formula & space group & method & remark & mixing enthalpy with respect to Cmcm Sr$_3$TaN$_3$ and Cmcm Ba$_3$TaN$_3$ [meV atom⁻¹] \\
\hline
BaN$_3$Sr$_2$Ta & Amm2 & BLYP & doubtful: it includes the strain energy of another functional's geometry & 24.78 \\